- Sc₂PdSn₂ in C2/m: DFT-r2SCAN (remark: metallic, and in good metals electrons carry most of the heat) K/G 2.59, v_l 4.51 km s⁻¹, S-wave velocity V_S 2.28 km s⁻¹, mean acoustic wave velocity 2.55 km s⁻¹, T_Debye 273 K, lower limit of lattice thermal conductivity 0.65 W/m-K
- CaRhPN in P4/nmm: DFT-r2SCAN (remark: metallic, and in good metals electrons carry most of the heat) K/G 1.86, v_l 6.86 km s⁻¹, S-wave velocity V_S 3.84 km s⁻¹, mean acoustic wave velocity 4.28 km s⁻¹, T_Debye 517 K, lower limit of lattice thermal conductivity 1.3 W/m-K
- V₆Zn in R3̄: DFT-r2SCAN (remark: metallic, and in good metals electrons carry most of the heat) K/G 2.45, v_l 5.74 km s⁻¹, S-wave velocity V_S 2.95 km s⁻¹, mean acoustic wave velocity 3.30 km s⁻¹, T_Debye 413 K, lower limit of lattice thermal conductivity 1.1 W/m-K
- demicheleite-(I) (BiSI): r2SCAN+rVV10 K/G 1.92, v_l 2.38 km s⁻¹, S-wave velocity V_S 1.32 km s⁻¹, mean acoustic wave velocity 1.47 km s⁻¹, T_Debye 139 K, lower limit of lattice thermal conductivity 0.28 W/m-K